Calculations on Ta₄CTe₅ (C2/m) with r2SCAN meta-GGA yield a Ta 5d projected DOS at the Fermi level (states/eV per Ta atom) of 0.55, a C 2p projected DOS at the Fermi level (states/eV per C atom) of 0.036, a Te 5s projected DOS at the Fermi level (states/eV per Te atom) of 0.007 and a Te 5p projected DOS at the Fermi level (states/eV per Te atom) of 0.16.

With r2SCAN meta-GGA, we obtain for Sr₂PtGa₂ (C2/m) a Sr 4d projected DOS at the Fermi level (states/eV per Sr atom) of 0.43, a Pt 5d projected DOS at the Fermi level (states/eV per Pt atom) of 0.27, a Ga 4s projected DOS at the Fermi level (states/eV per Ga atom) of 0.037 and a Ga 4p projected DOS at the Fermi level (states/eV per Ga atom) of 0.84.

Calculations on La₄Te₃ (I-43d) with r2SCAN+rVV10 yield a La 5d projected DOS at the Fermi level (states/eV per La atom) of 0.45, a La 4f projected DOS at the Fermi level (states/eV per La atom) of 0.061, a Te 5s projected DOS at the Fermi level (states/eV per Te atom) of 0.004 and a Te 5p projected DOS at the Fermi level (states/eV per Te atom) of 0.036.

With r2SCAN meta-GGA, we obtain for Fe₂Pd₉Zn (P4/mmm) a Fe 3d projected DOS at the Fermi level (states/eV per Fe atom) of 0.46, a Pd 4d projected DOS at the Fermi level (states/eV per Pd atom) of 0.69 and a Zn 3d projected DOS at the Fermi level (states/eV per Zn atom) of 0.010.

Calculations on MgHf₁₂In₃ (P4/mmm) with r2SCAN meta-GGA yield a Hf 5d projected DOS at the Fermi level (states/eV per Hf atom) of 0.94, an In 5s projected DOS at the Fermi level (states/eV per In atom) of 0.019 and an In 5p projected DOS at the Fermi level (states/eV per In atom) of 0.21.

With r2SCAN+rVV10, we obtain for Mg₁₀AuBi₄ (I4/m) an Au 5d projected DOS at the Fermi level (states/eV per Au atom) of 0.056, a Bi 6s projected DOS at the Fermi level (states/eV per Bi atom) of 0.032 and a Bi 6p projected DOS at the Fermi level (states/eV per Bi atom) of 0.053.

With r2SCAN+rVV10, we obtain for PrAs (P4/mmm) a Pr 5d projected DOS at the Fermi level (states/eV per Pr atom) of 0.37, an As 4s projected DOS at the Fermi level (states/eV per As atom) of 0.007 and an As 4p projected DOS at the Fermi level (states/eV per As atom) of 0.13.

Calculations on CaLa₄As₅ (Immm) with r2SCAN+rVV10 yield a Ca 3d projected DOS at the Fermi level (states/eV per Ca atom) of 0.20, a La 5d projected DOS at the Fermi level (states/eV per La atom) of 0.17, a La 4f projected DOS at the Fermi level (states/eV per La atom) of 0.12, an As 4s projected DOS at the Fermi level (states/eV per As atom) of 0.002 and an As 4p projected DOS at the Fermi level (states/eV per As atom) of 0.89.

With r2SCAN meta-GGA, we obtain for CaYPdPt (Amm2) a Ca 3d projected DOS at the Fermi level (states/eV per Ca atom) of 0.26, an Y 4d projected DOS at the Fermi level (states/eV per Y atom) of 0.57, a Pd 4d projected DOS at the Fermi level (states/eV per Pd atom) of 0.080 and a Pt 5d projected DOS at the Fermi level (states/eV per Pt atom) of 0.12.

Calculations on CaIrIn₄ (Cmcm) with r2SCAN meta-GGA yield a Ca 3d projected DOS at the Fermi level (states/eV per Ca atom) of 0.34, an Ir 5d projected DOS at the Fermi level (states/eV per Ir atom) of 0.46, an In 5s projected DOS at the Fermi level (states/eV per In atom) of 0.058 and an In 5p projected DOS at the Fermi level (states/eV per In atom) of 0.34.

Calculations on Co₂VSi (Fm-3m) with r2SCAN meta-GGA yield a Co 3d projected DOS at the Fermi level (states/eV per Co atom) of 0.27, a V 3d projected DOS at the Fermi level (states/eV per V atom) of 1.97 and a Si 3p projected DOS at the Fermi level (states/eV per Si atom) of 0.075.

Calculations on Sn4SbAsSe2 (P2/m) with r2SCAN+rVV10 yield a Se 4p projected DOS at the Fermi level (states/eV per Se atom) of 0.55.

Calculations on La₆Si₂AsTe₃ (C2/m) with r2SCAN+rVV10 yield a La 5d projected DOS at the Fermi level (states/eV per La atom) of 0.36, a La 4f projected DOS at the Fermi level (states/eV per La atom) of 0.040, a Si 3p projected DOS at the Fermi level (states/eV per Si atom) of 0.10, an As 4s projected DOS at the Fermi level (states/eV per As atom) of 0.001, an As 4p projected DOS at the Fermi level (states/eV per As atom) of 0.043 and a Te 5s projected DOS at the Fermi level (states/eV per Te atom) of 0.001.

With r2SCAN meta-GGA, we obtain for Ce₂PaS₆ (Immm) a Ce 5d projected DOS at the Fermi level (states/eV per Ce atom) of 0.028, a Ce 4f projected DOS at the Fermi level (states/eV per Ce atom) of 2.70, a Pa 6d projected DOS at the Fermi level (states/eV per Pa atom) of 0.019, a Pa 5f projected DOS at the Fermi level (states/eV per Pa atom) of 0.12 and a S 3p projected DOS at the Fermi level (states/eV per S atom) of 0.038.

Calculations on TaCo2B (P21/c) with r2SCAN meta-GGA yield a Ta 5d projected DOS at the Fermi level (states/eV per Ta atom) of 0.27, a Co 3d projected DOS at the Fermi level (states/eV per Co atom) of 0.45 and a B 2p projected DOS at the Fermi level (states/eV per B atom) of 0.10.

With r2SCAN meta-GGA, we obtain for Ir₃PdSn₄ (P2/m) an Ir 5d projected DOS at the Fermi level (states/eV per Ir atom) of 0.42, a Pd 4d projected DOS at the Fermi level (states/eV per Pd atom) of 0.19, a Sn 5s projected DOS at the Fermi level (states/eV per Sn atom) of 0.054 and a Sn 5p projected DOS at the Fermi level (states/eV per Sn atom) of 0.32.